Computed values

Crystal	System	Method	Remark	Result
polar orthorhombic (Pca21) Hf0.5Zr0.5O2 with Gd on 3.12% of the cation sites and Ta on 3.12% of the cation sites	stress-free, one quasi-random Hf15Zr15GdTaO64 cell, single domain, axis 1 the long one and 3 along the polarization as counted from fluorite	r2SCAN meta-GGA	not checked against measurements	piezoelectric tensor component d33 -1.9 pm/V; piezoelectric tensor component d31 -4.4 pm/V; piezoelectric tensor component d32 -2.1 pm/V; piezoelectric tensor component d15 -3.7 pm/V; piezoelectric tensor component d24 7.7 pm/V; film piezoelectric modulus d33,f under substrate clamping, along c -3.78 pm/V
wurtzite AlN with Zn on 8.33% of the cation sites and Ge on 8.33% of the cation sites	stress-free, one quasi-random Al40Zn4Ge4N48 cell, single domain	r2SCAN+rVV10	this method missed its lab check	piezoelectric tensor component d33 4.8 pm/V; piezoelectric tensor component d31 -2.0 pm/V; piezoelectric tensor component d15 -2.9 pm/V; film piezoelectric modulus d33,f under substrate clamping, along c 3.64 pm/V
wurtzite GaN with Ca on 12.5% of the cation sites and Sn on 12.5% of the cation sites	stress-free, one quasi-random Ga36Ca6Sn6N48 cell, single domain	r2SCAN meta-GGA	the same calculation in r2SCAN+rVV10 missed its lab check	piezoelectric tensor component d33 5.3 pm/V; piezoelectric tensor component d31 -2.4 pm/V; piezoelectric tensor component d15 -4.0 pm/V; film piezoelectric modulus d33,f under substrate clamping, along c 3.62 pm/V
polar orthorhombic (space group No. 29, Pca2_1) HfO2 containing Mo on 6.25% of cation sites and compensating cation-site vacancies on 3.12% of cation sites	stress-free, one Hf29Mo2O64 SQS, monodomain, 1 = long axis, 3 = polarization direction with fluorite as the nonpolar reference	DFT-LDA	not checked against measurements	piezoelectric tensor component d33 -2.7 pm/V; piezoelectric tensor component d31 -2.7 pm/V; piezoelectric tensor component d32 -1.5 pm/V; piezoelectric tensor component d15 -2.1 pm/V; piezoelectric tensor component d24 7.1 pm/V; film piezoelectric modulus d33,f under substrate clamping, along c -4.07 pm/V